Relaxed structures from a DFT study of these cases:
- MoOCl4 adsorbed on a full inhibitor layer of butanethiol (bound by BuSH → C4H9S* + ½ H2; 6.1 per nm²) on bare W(110)
- the reaction MoOCl4 → MoOCl3* + Cl* at a full inhibitor layer of butanethiol (bound by BuSH → C4H9S* + ½ H2; 6.1 per nm²) on bare W(110)
- the reaction [C4H9S]* + MoOCl4 → Cl* + [C4H9S]MoOCl3* at a full inhibitor layer of butanethiol (bound by BuSH → C4H9S* + ½ H2; 6.1 per nm²) on bare W(110)
- MoOCl4 adsorbed on a full inhibitor layer of butanethiol (bound by BuSH → C4H9S* + ½ H2; 6.1 per nm²), less one molecule per cell, on bare W(110)
- the reaction MoOCl4 → MoOCl3* + Cl* at a full inhibitor layer of butanethiol (bound by BuSH → C4H9S* + ½ H2; 6.1 per nm²), less one molecule per cell, on bare W(110)

They can include metastable forms and reference structures, such as a clean host or a free molecule. Learned potentials proposed many of the starting structures, and made any amorphous part.

A slab (C36Cl4H81MoOS9W84), relaxed in r2SCAN+rVV10 with the first 42 atoms held:
216
Lattice="12.9382 0 0 -5.9863 11.47 0 0 0 32.5" pbc="T T F"
W 3.862 0.273 6
W 11.586 0.819 6
W 6.373 1.365 6
W 1.159 1.912 6
W 8.883 2.458 6
W 3.669 3.004 6
W -1.545 3.55 6
W 6.179 4.096 6
W 0.965 4.643 6
W 8.69 5.189 6
W 3.476 5.735 6
W -1.738 6.281 6
W 5.986 6.827 6
W 0.772 7.374 6
W 8.497 7.92 6
W 3.283 8.466 6
W -1.931 9.012 6
W 5.793 9.558 6
W 0.579 10.104 6
W -4.635 10.651 6
W 3.09 11.197 6
W 0 0 8.235
W 7.724 0.546 8.235
W 2.51 1.092 8.235
W 10.235 1.639 8.235
W 5.021 2.185 8.235
W -0.193 2.731 8.235
W 7.531 3.277 8.235
W 2.317 3.823 8.235
W 10.042 4.37 8.235
W 4.828 4.916 8.235
W -0.386 5.462 8.235
W 7.338 6.008 8.235
W 2.124 6.554 8.235
W -3.09 7.101 8.235
W 4.635 7.647 8.235
W -0.579 8.193 8.235
W 7.145 8.739 8.235
W 1.931 9.285 8.235
W -3.283 9.832 8.235
W 4.441 10.378 8.235
W -0.772 10.924 8.235
W 3.856 0.275 10.446
W 8.878 2.467 10.449
W 3.684 2.997 10.442
W -1.923 9.009 10.449
W -4.624 10.651 10.443
W 11.586 0.819 10.481
W 6.383 1.352 10.451
W 1.162 1.914 10.498
W -1.543 3.556 10.503
W 6.17 4.102 10.456
W 0.969 4.638 10.493
W 8.692 5.185 10.456
W 3.47 5.739 10.508
W -1.75 6.288 10.453
W 5.988 6.831 10.477
W 0.752 7.36 10.485
W 8.488 7.919 10.452
W 3.275 8.448 10.471
W 5.79 9.562 10.497
W 0.578 10.098 10.465
W 3.104 11.205 10.493
W 7.711 0.549 12.619
W 2.518 1.096 12.616
W 5.02 2.162 12.632
W -0.203 2.71 12.623
W 7.521 3.266 12.627
W 10.036 4.368 12.628
W 4.853 4.897 12.621
W -3.099 7.096 12.622
W -0.593 8.203 12.637
W 7.163 8.746 12.608
W -3.275 9.817 12.622
W 4.393 10.292 12.64
W -0.789 10.925 12.64
W 7.338 5.995 12.657
W 2.116 6.607 12.679
W 1.89 9.288 12.666
W 10.196 1.639 12.773
W 2.355 3.777 12.752
W -0.432 5.48 12.781
W 4.639 7.613 12.813
W -5.962 11.435 12.76
S 11.25 0.242 14.439
S 9.055 3.061 14.51
S 4.229 3.433 14.531
S 0.672 4.119 14.453
S -1.564 6.89 14.515
S 6.575 7.37 14.516
S 0.79 10.621 14.477
S -4.163 11.079 14.488
S 3.319 6.815 14.758
H 3.65 0.582 15.697
H 6.882 1.199 15.746
H 2.47 8.897 15.714
H 6.184 4.016 15.779
H 9.092 5.067 15.832
H -1.435 8.886 15.841
C 2.586 0.501 15.938
H 2.157 1.507 15.947
H 8.412 8.149 15.85
C 7.25 0.191 15.963
H 8.343 0.207 15.972
C 5.122 4.132 16.017
C 9.532 4.081 16.01
H 10.621 4.176 15.977
H 4.874 5.196 16.035
C -1.054 7.877 16.023
H 0.039 7.912 16.003
C 3.197 8.15 16.039
C 7.332 8.145 16.03
H 4.183 8.623 16.045
H 6.98 9.18 16.042
H -0.202 0.932 16.15
C 11.651 0.827 16.161
H 11.205 1.821 16.203
C 1.037 4.683 16.195
H 2.123 4.788 16.205
H 0.596 5.679 16.237
H -3.213 10.208 17.147
H 0.964 2.792 17.227
H 7.942 3.344 17.248
H 7.307 6.349 17.205
H -2.699 7.229 17.243
H 5.627 10.414 17.207
H -0.416 11.081 17.168
C 0.679 11.082 17.236
C -3.662 11.207 17.217
H 4.103 11.279 17.24
H 5.051 2.385 17.269
H 3.608 3.374 17.341
C 4.703 3.424 17.287
C 9.033 3.433 17.287
H -0.548 3.684 17.268
C 0.541 3.798 17.316
C -1.604 7.265 17.297
H 5.836 7.293 17.309
C 6.929 7.377 17.271
H 0.977 10.032 17.333
H -4.739 11.044 17.344
C 5.188 11.414 17.292
H 9.412 2.407 17.36
H -1.272 6.224 17.387
H 1.803 7.284 17.441
C 2.868 7.539 17.393
H 3.404 6.588 17.504
H 3.954 0.607 18.317
C 2.873 0.471 18.432
H 6.781 1.427 18.39
H -1.517 9.084 18.445
C 7.109 0.385 18.477
H 8.206 0.424 18.499
H 2.451 1.483 18.464
C 5.228 4.136 18.532
H 6.319 4.224 18.468
C 9.447 4.217 18.531
H 10.537 4.333 18.536
H 4.854 5.167 18.533
H 9.043 5.235 18.468
C -1.172 8.048 18.537
H 8.519 8.114 18.529
H 4.311 8.647 18.527
H 2.744 9.414 18.457
C 11.561 0.574 18.633
C 7.427 8.031 18.557
H -0.077 8.104 18.56
C 3.235 8.441 18.565
H 7.057 9.063 18.605
H -0.288 0.693 18.672
H 11.154 1.591 18.674
C 0.941 4.406 18.665
H 2.029 4.542 18.683
H 0.517 5.415 18.74
C -3.412 11.221 19.732
H 0.944 2.57 19.837
C 4.832 3.44 19.825
C 8.997 3.555 19.826
H 7.364 6.243 19.787
C 6.988 7.27 19.8
H -2.775 7.383 19.849
C -1.684 7.443 19.837
H -2.993 10.212 19.751
H 4.016 11.144 19.85
H -0.489 11.212 19.795
C 0.603 11.25 19.774
C 5.103 11.254 19.845
H 5.221 2.42 19.873
H 9.428 2.556 19.93
H 3.746 3.373 19.928
H 7.911 3.447 19.864
H -0.58 3.454 19.894
C 0.507 3.571 19.86
H 5.898 7.219 19.86
C 2.875 7.824 19.909
H 0.965 10.227 19.908
H 5.539 10.252 19.863
H -4.486 11.137 19.913
H -1.297 6.43 19.981
H 3.361 6.852 20.037
H 1.797 7.663 19.997
H 3.014 0.307 20.562
H 6.905 0.358 20.644
H 5.207 3.973 20.7
H 9.302 4.139 20.695
H 7.352 7.751 20.707
H -1.386 8.044 20.699
H 3.184 8.46 20.74
H 11.388 0.277 20.77
H 0.818 4.03 20.799
Cl -4.475 9.41 22.527
Cl 0.603 1.001 22.578
Cl 3.656 1.896 22.745
Cl -1.421 10.307 22.716
Mo -3.431 11.371 23.247
O -3.515 11.322 24.891

A slab (C36Cl4H81MoOS9W84), relaxed in r2SCAN+rVV10 with the first 42 atoms held:
216
Lattice="12.9382 0 0 -5.9863 11.47 0 0 0 32.5" pbc="T T F"
W 3.862 0.273 6
W 11.586 0.819 6
W 6.373 1.365 6
W 1.159 1.912 6
W 8.883 2.458 6
W 3.669 3.004 6
W -1.545 3.55 6
W 6.179 4.096 6
W 0.965 4.643 6
W 8.69 5.189 6
W 3.476 5.735 6
W -1.738 6.281 6
W 5.986 6.827 6
W 0.772 7.374 6
W 8.497 7.92 6
W 3.283 8.466 6
W -1.931 9.012 6
W 5.793 9.558 6
W 0.579 10.104 6
W -4.635 10.651 6
W 3.09 11.197 6
W 0 0 8.235
W 7.724 0.546 8.235
W 2.51 1.092 8.235
W 10.235 1.639 8.235
W 5.021 2.185 8.235
W -0.193 2.731 8.235
W 7.531 3.277 8.235
W 2.317 3.823 8.235
W 10.042 4.37 8.235
W 4.828 4.916 8.235
W -0.386 5.462 8.235
W 7.338 6.008 8.235
W 2.124 6.554 8.235
W -3.09 7.101 8.235
W 4.635 7.647 8.235
W -0.579 8.193 8.235
W 7.145 8.739 8.235
W 1.931 9.285 8.235
W -3.283 9.832 8.235
W 4.441 10.378 8.235
W -0.772 10.924 8.235
W 3.857 0.274 10.446
W 8.878 2.467 10.449
W 3.684 2.998 10.443
W -1.924 9.009 10.449
W -4.624 10.652 10.443
W 11.586 0.819 10.482
W 6.383 1.352 10.451
W 1.163 1.913 10.498
W -1.543 3.556 10.503
W 6.17 4.102 10.456
W 0.97 4.638 10.493
W 8.691 5.185 10.456
W 3.47 5.739 10.509
W -1.749 6.287 10.452
W 5.988 6.832 10.478
W 0.752 7.36 10.485
W 8.488 7.918 10.451
W 3.274 8.448 10.472
W 5.79 9.561 10.498
W 0.578 10.098 10.466
W 3.104 11.204 10.493
W 7.712 0.551 12.619
W 2.519 1.097 12.617
W 5.02 2.162 12.631
W -0.203 2.707 12.62
W 7.521 3.267 12.627
W 10.036 4.369 12.627
W 4.853 4.898 12.62
W -3.1 7.096 12.622
W -0.594 8.201 12.638
W 7.162 8.747 12.608
W -3.275 9.817 12.622
W 4.391 10.289 12.638
W -0.789 10.924 12.642
W 7.339 5.996 12.658
W 2.115 6.608 12.677
W 1.887 9.289 12.669
W 10.194 1.642 12.771
W 2.356 3.776 12.754
W -0.43 5.481 12.782
W 4.639 7.614 12.816
W -5.961 11.434 12.758
S 11.251 0.246 14.434
S 9.058 3.071 14.511
S 4.229 3.433 14.53
S 0.668 4.115 14.453
S -1.569 6.883 14.516
S 6.575 7.371 14.515
S 0.795 10.635 14.478
S -4.16 11.08 14.488
S 3.316 6.817 14.758
H 3.648 0.592 15.701
H 2.461 8.899 15.707
H 6.891 1.209 15.755
H 6.181 4.027 15.778
H 9.088 5.068 15.845
H -1.429 8.885 15.837
C 2.585 0.497 15.943
H 8.408 8.154 15.851
C 7.249 0.198 15.973
H 8.343 0.205 15.989
H 2.146 1.499 15.96
C 5.118 4.133 16.017
C 9.528 4.081 16.018
H 10.618 4.18 15.988
H 4.863 5.195 16.039
C -1.053 7.874 16.021
H 0.041 7.903 16
C 7.328 8.146 16.029
C 3.197 8.16 16.032
H 4.179 8.642 16.028
H 6.972 9.18 16.042
C 11.665 0.848 16.147
H -0.187 0.951 16.128
H 11.223 1.845 16.183
C 1.037 4.688 16.195
H 2.123 4.796 16.201
H 0.594 5.684 16.231
H -3.184 10.203 17.145
H 0.97 2.804 17.239
H 7.308 6.35 17.205
H -2.703 7.247 17.244
H 5.639 10.442 17.204
H -0.43 11.106 17.168
C 0.665 11.091 17.24
C -3.654 11.192 17.217
H 4.121 11.317 17.247
H 5.062 2.382 17.265
H 7.939 3.338 17.253
H 3.611 3.358 17.34
C 4.705 3.418 17.286
C 9.031 3.426 17.291
H -0.544 3.692 17.276
C 0.545 3.809 17.321
C -1.607 7.264 17.294
H 5.834 7.29 17.309
C 6.927 7.377 17.271
H 0.946 10.036 17.332
H -4.728 11.005 17.337
C 5.208 11.445 17.288
H 9.409 2.399 17.357
H -1.293 6.216 17.374
H 1.819 7.289 17.447
C 2.881 7.555 17.392
H 3.429 6.611 17.508
H 3.935 0.624 18.331
C 2.857 0.463 18.438
H 6.788 1.426 18.407
H 2.741 9.438 18.441
C 7.103 0.38 18.486
H 8.2 0.404 18.51
H 2.412 1.464 18.473
C 5.224 4.131 18.533
H 6.315 4.224 18.472
C 9.447 4.203 18.539
H 10.537 4.315 18.544
H 4.845 5.16 18.535
H 9.045 5.221 18.482
C -1.157 8.028 18.538
H 8.515 8.119 18.528
H 4.318 8.688 18.511
H -1.475 9.073 18.455
C 11.597 0.608 18.622
C 7.423 8.034 18.556
H -0.06 8.056 18.561
C 3.245 8.471 18.555
H 7.051 9.065 18.602
H -0.251 0.721 18.651
H 11.195 1.628 18.663
C 0.944 4.429 18.665
H 2.031 4.568 18.681
H 0.516 5.437 18.731
C -3.42 11.198 19.733
C 4.829 3.431 19.825
C 8.997 3.534 19.831
H 7.363 6.247 19.788
C 6.987 7.274 19.8
H -2.775 7.402 19.849
C -1.683 7.424 19.834
H -2.975 10.201 19.752
H -0.504 11.223 19.801
C 0.588 11.242 19.778
C 5.146 11.295 19.842
H 5.224 2.414 19.873
H 9.423 2.532 19.927
H 0.955 2.604 19.857
H 3.743 3.357 19.924
H 7.91 3.431 19.87
H -0.574 3.48 19.901
C 0.512 3.603 19.868
H 5.896 7.222 19.862
C 2.896 7.86 19.905
H 0.931 10.211 19.902
H 5.576 10.291 19.859
H -4.493 11.086 19.903
H 4.057 11.19 19.856
H -1.33 6.397 19.962
H 3.394 6.896 20.039
H 1.82 7.687 19.999
H 2.983 0.293 20.569
H 6.902 0.335 20.653
H 5.199 3.966 20.701
H 9.307 4.112 20.703
H 7.351 7.756 20.707
H -1.362 8.004 20.701
H 3.2 8.508 20.73
H 11.441 0.321 20.763
H 0.819 4.075 20.802
Cl -4.481 9.401 22.543
Cl 0.689 1.018 22.613
Cl 3.77 1.82 22.749
Cl -1.4 10.21 22.701
Mo -3.372 11.329 23.258
O -3.439 11.279 24.903

A slab (C36Cl4H81MoOS9W84, net moment 0.8 μB), relaxed in r2SCAN+rVV10 with the first 42 atoms held:
216
Lattice="12.9382 0 0 -5.9863 11.47 0 0 0 32.5" pbc="T T F"
W 3.862 0.273 6
W 11.586 0.819 6
W 6.373 1.365 6
W 1.159 1.912 6
W 8.883 2.458 6
W 3.669 3.004 6
W -1.545 3.55 6
W 6.179 4.096 6
W 0.965 4.643 6
W 8.69 5.189 6
W 3.476 5.735 6
W -1.738 6.281 6
W 5.986 6.827 6
W 0.772 7.374 6
W 8.497 7.92 6
W 3.283 8.466 6
W -1.931 9.012 6
W 5.793 9.558 6
W 0.579 10.104 6
W -4.635 10.651 6
W 3.09 11.197 6
W 0 0 8.235
W 7.724 0.546 8.235
W 2.51 1.092 8.235
W 10.235 1.639 8.235
W 5.021 2.185 8.235
W -0.193 2.731 8.235
W 7.531 3.277 8.235
W 2.317 3.823 8.235
W 10.042 4.37 8.235
W 4.828 4.916 8.235
W -0.386 5.462 8.235
W 7.338 6.008 8.235
W 2.124 6.554 8.235
W -3.09 7.101 8.235
W 4.635 7.647 8.235
W -0.579 8.193 8.235
W 7.145 8.739 8.235
W 1.931 9.285 8.235
W -3.283 9.832 8.235
W 4.441 10.378 8.235
W -0.772 10.924 8.235
W 3.856 0.274 10.445
W 8.878 2.467 10.449
W 3.684 2.998 10.443
W -1.923 9.008 10.449
W -4.624 10.652 10.442
W 11.586 0.819 10.482
W 6.384 1.352 10.451
W 1.162 1.914 10.498
W -1.543 3.556 10.503
W 6.17 4.102 10.456
W 0.969 4.638 10.493
W 8.691 5.185 10.456
W 3.47 5.739 10.509
W -1.75 6.288 10.453
W 5.988 6.832 10.478
W 0.753 7.36 10.485
W 8.488 7.919 10.452
W 3.275 8.448 10.472
W 5.79 9.562 10.498
W 0.578 10.098 10.465
W 3.104 11.205 10.494
W 7.712 0.549 12.619
W 2.519 1.096 12.615
W 5.021 2.162 12.632
W -0.203 2.711 12.624
W 7.522 3.267 12.626
W 10.036 4.369 12.627
W 4.853 4.898 12.62
W -3.099 7.097 12.622
W -0.593 8.203 12.638
W 7.163 8.746 12.609
W -3.274 9.818 12.62
W 4.394 10.293 12.641
W -0.789 10.925 12.641
W 7.338 5.995 12.657
W 2.115 6.606 12.679
W 1.89 9.288 12.667
W 10.197 1.64 12.774
W 2.356 3.777 12.753
W -0.433 5.48 12.783
W 4.639 7.614 12.814
W -5.962 11.436 12.76
S 11.253 0.246 14.44
S 9.057 3.065 14.51
S 4.23 3.434 14.53
S 0.673 4.122 14.455
S -1.565 6.89 14.515
S 6.576 7.371 14.515
S 0.792 10.623 14.476
S -4.161 11.08 14.485
S 3.318 6.817 14.759
H 3.649 0.583 15.695
H 2.47 8.898 15.718
H 6.883 1.197 15.75
H 6.181 4.018 15.779
H 9.092 5.064 15.837
H -1.437 8.883 15.845
C 2.585 0.5 15.935
H 2.155 1.506 15.944
H 8.411 8.148 15.853
C 7.25 0.189 15.967
H 8.343 0.203 15.976
C 5.119 4.132 16.018
C 9.531 4.077 16.014
H 10.62 4.173 15.982
H 4.87 5.195 16.037
C -1.056 7.873 16.027
H 0.037 7.908 16.005
C 7.331 8.143 16.032
C 3.197 8.15 16.042
H 4.184 8.623 16.048
H 6.979 9.178 16.045
C 11.652 0.827 16.165
H -0.201 0.933 16.155
H 11.206 1.822 16.208
C 1.038 4.682 16.199
H 2.124 4.788 16.209
H 0.597 5.678 16.241
H -3.213 10.206 17.143
H 0.965 2.791 17.232
H 7.305 6.345 17.205
H -2.701 7.224 17.245
H 5.628 10.413 17.211
H -0.418 11.078 17.17
C 0.677 11.079 17.238
C -3.663 11.204 17.212
H 4.104 11.278 17.245
H 5.05 2.383 17.269
H 7.94 3.34 17.251
H 3.607 3.371 17.342
C 4.701 3.422 17.288
C 9.032 3.428 17.29
H -0.547 3.683 17.273
C 0.542 3.797 17.319
C -1.606 7.26 17.3
H 5.834 7.289 17.31
C 6.927 7.373 17.272
H 0.974 10.028 17.336
H -4.74 11.041 17.341
C 5.189 11.413 17.295
H 9.41 2.401 17.362
H -1.274 6.219 17.389
H 1.803 7.283 17.443
C 2.868 7.538 17.395
H 3.405 6.588 17.507
H 3.953 0.606 18.311
C 2.873 0.469 18.427
H 6.78 1.424 18.392
H -1.518 9.079 18.448
C 7.107 0.381 18.48
H 8.203 0.419 18.502
H 2.449 1.48 18.46
C 5.227 4.134 18.532
H 6.317 4.222 18.467
C 9.446 4.212 18.534
H 10.536 4.326 18.541
H 4.851 5.165 18.534
H 9.042 5.229 18.472
C -1.174 8.042 18.539
H 8.517 8.109 18.531
H 4.311 8.647 18.529
H 2.744 9.414 18.459
C 11.563 0.573 18.637
C 7.425 8.027 18.558
H -0.079 8.097 18.563
C 3.235 8.441 18.568
H 7.056 9.058 18.607
H -0.286 0.692 18.676
H 11.156 1.59 18.678
C 0.943 4.406 18.668
H 2.031 4.542 18.685
H 0.518 5.415 18.742
H -2.992 10.209 19.744
C -3.412 11.217 19.726
H 0.947 2.57 19.843
C 4.831 3.437 19.825
C 8.995 3.548 19.829
H 7.361 6.237 19.787
C 6.986 7.264 19.8
C -1.687 7.437 19.84
H -0.493 11.21 19.798
C 0.598 11.247 19.776
C 5.106 11.252 19.849
H 5.22 2.417 19.873
H 9.425 2.549 19.933
H 3.745 3.369 19.929
H 7.908 3.441 19.866
H -0.578 3.454 19.898
C 0.509 3.571 19.864
H 5.895 7.213 19.86
H -2.778 7.378 19.851
C 2.875 7.824 19.912
H 0.959 10.223 19.91
H 5.542 10.25 19.867
H -4.485 11.132 19.908
H 4.018 11.143 19.854
H -1.3 6.424 19.982
H 3.361 6.852 20.04
H 1.797 7.664 20
H 3.015 0.303 20.555
H 6.9 0.353 20.646
H 5.206 3.969 20.7
H 9.3 4.132 20.699
H 7.349 7.745 20.708
H -1.392 8.038 20.701
H 3.184 8.461 20.742
H 11.394 0.274 20.774
H 0.82 4.03 20.802
Cl 0.594 0.992 22.53
Cl -4.49 9.39 22.481
Cl 3.658 1.879 22.697
Cl -1.426 10.282 22.669
Mo -3.439 11.353 23.222
O -3.523 11.306 24.867

A slab (C36H81S9W84), relaxed in r2SCAN+rVV10 with the first 42 atoms held:
210
Lattice="12.9382 0 0 -5.9863 11.47 0 0 0 27.5" pbc="T T F"
W 3.862 0.273 6
W 11.586 0.819 6
W 6.373 1.365 6
W 1.159 1.912 6
W 8.883 2.458 6
W 3.669 3.004 6
W -1.545 3.55 6
W 6.179 4.096 6
W 0.965 4.643 6
W 8.69 5.189 6
W 3.476 5.735 6
W -1.738 6.281 6
W 5.986 6.827 6
W 0.772 7.374 6
W 8.497 7.92 6
W 3.283 8.466 6
W -1.931 9.012 6
W 5.793 9.558 6
W 0.579 10.104 6
W -4.635 10.651 6
W 3.09 11.197 6
W 0 0 8.235
W 7.724 0.546 8.235
W 2.51 1.092 8.235
W 10.235 1.639 8.235
W 5.021 2.185 8.235
W -0.193 2.731 8.235
W 7.531 3.277 8.235
W 2.317 3.823 8.235
W 10.042 4.37 8.235
W 4.828 4.916 8.235
W -0.386 5.462 8.235
W 7.338 6.008 8.235
W 2.124 6.554 8.235
W -3.09 7.101 8.235
W 4.635 7.647 8.235
W -0.579 8.193 8.235
W 7.145 8.739 8.235
W 1.931 9.285 8.235
W -3.283 9.832 8.235
W 4.441 10.378 8.235
W -0.772 10.924 8.235
W 3.855 0.269 10.445
W 3.683 2.995 10.446
W 11.586 0.82 10.488
W 6.382 1.355 10.45
W 1.165 1.91 10.495
W 8.882 2.473 10.455
W -1.544 3.557 10.498
W 6.17 4.1 10.461
W 0.968 4.636 10.489
W 8.691 5.197 10.47
W 3.468 5.721 10.496
W -1.752 6.292 10.464
W 5.99 6.835 10.457
W 0.757 7.357 10.487
W 8.489 7.923 10.467
W 3.276 8.452 10.463
W -1.926 9.001 10.457
W 5.794 9.576 10.479
W 0.581 10.098 10.459
W -4.631 10.647 10.458
W 3.1 11.211 10.481
W 7.723 0.56 12.606
W 2.512 1.077 12.635
W 5.027 2.153 12.619
W -0.185 2.699 12.622
W 7.531 3.272 12.646
W 10.056 4.371 12.613
W 4.871 4.928 12.636
W 7.315 5.987 12.647
W -0.587 8.207 12.625
W -3.257 9.835 12.618
W 4.398 10.299 12.631
W -0.786 10.928 12.644
W 2.357 3.776 12.741
W 2.132 6.602 12.682
W -3.107 7.098 12.7
W 4.629 7.641 12.684
W 7.121 8.71 12.659
W 1.895 9.292 12.658
W 10.213 1.631 12.782
W -0.403 5.479 12.781
W -5.958 11.439 12.777
S 11.204 0.135 14.426
S 9.084 3.078 14.529
S 4.183 3.395 14.494
S 0.659 4.077 14.454
S -1.458 6.925 14.531
S 0.806 10.644 14.47
S -4.145 11.033 14.528
S 7.89 7.414 14.579
S 3.463 6.909 14.722
H 2.543 8.984 15.637
H 3.679 0.628 15.671
H 6.972 1.271 15.676
H 9.329 5.192 15.697
H -1.033 8.999 15.718
H 6.039 4.157 15.771
H 5.931 6.759 15.833
C 7.286 0.253 15.927
H 8.378 0.224 15.959
C 2.642 0.445 15.968
H 2.128 1.405 16.045
C 4.979 4.086 16.027
H 10.697 4.112 15.997
C 9.606 4.169 15.962
H 2.137 5.051 16.034
C -0.911 7.95 16
C 3.287 8.263 15.983
H 4.261 8.759 16.002
H 4.568 5.092 16.123
C 6.974 6.888 16.127
H 0.155 7.739 16.122
C 1.383 4.268 16.156
H -0.082 1.481 16.332
H 1.898 3.317 16.303
C 5.358 11.448 16.258
H 7.384 5.916 16.411
H 6.002 10.576 16.395
H 4.359 11.218 16.634
H 11.255 2.059 16.742
C 11.945 1.221 16.882
H 6.655 8.842 16.934
H -2.776 7.904 17.033
H 7.859 3.733 17.135
H 5.308 2.333 17.234
C 8.95 3.693 17.245
H 0.002 5.558 17.175
C -1.747 7.569 17.203
C 7.146 7.91 17.233
H -2.826 10.222 17.185
C -3.468 11.108 17.247
C 0.67 11.205 17.204
H -0.419 11.334 17.153
H 3.67 2.951 17.301
C 4.719 3.257 17.266
H -0.397 3.85 17.294
C 0.435 4.561 17.294
H -1.804 6.479 17.287
H 1.915 7.302 17.342
C 2.951 7.663 17.336
H 0.838 10.124 17.28
H -4.493 10.731 17.345
H 9.191 2.636 17.414
H 8.206 8.158 17.355
H 3.577 6.776 17.5
H 9.132 5.576 18.261
H 8.303 0.322 18.447
C 7.212 0.422 18.448
H 3.918 0.809 18.385
C 12.265 1.038 18.366
H 7.016 1.499 18.391
C 9.384 4.526 18.447
H 5.535 7.148 18.439
H 4.197 9.009 18.441
H -1.173 9.238 18.444
H 2.524 9.509 18.361
H 0.032 0.209 18.478
C 2.88 0.476 18.47
H 2.274 1.389 18.454
C 5.042 4.059 18.523
H 6.074 4.42 18.462
H 10.478 4.493 18.523
H 4.417 4.959 18.528
C -1.221 8.146 18.513
C 3.168 8.635 18.49
C 1.186 4.472 18.625
H 2.018 5.184 18.616
C 6.581 7.442 18.571
H -0.151 1.93 18.725
H 1.642 3.479 18.704
H -0.186 7.813 18.662
H 7.109 6.536 18.89
H 4.561 11.318 18.98
H 10.317 1.587 19.139
C 11.047 0.782 19.244
H 6.2 9.434 19.351
H -3.113 8.065 19.561
H 7.679 4.142 19.74
C -2.081 7.735 19.701
C 6.691 8.505 19.656
C 0.662 11.324 19.744
C 4.831 3.291 19.82
C 8.769 4.077 19.766
C 0.305 4.729 19.838
H -0.124 5.732 19.804
H -2.104 6.65 19.814
H 0.885 10.258 19.834
C -3.308 11.235 19.799
H -0.425 11.433 19.786
H 5.463 2.401 19.865
H 3.792 2.962 19.914
H -0.524 4.016 19.885
H 1.89 7.632 19.93
C 2.918 7.999 19.85
H 7.736 8.744 19.864
H -2.704 10.329 19.859
H -4.352 10.945 19.939
H 9.024 3.039 19.994
H 3.583 7.145 20.01
H 11.327 0.718 20.297
H 2.96 0.408 20.636
H 7.067 0.358 20.618
H 9.118 4.695 20.597
H -1.715 8.164 20.637
H 6.231 8.179 20.591
H 5.064 3.909 20.69
H 3.082 8.708 20.665
H 0.872 4.641 20.766
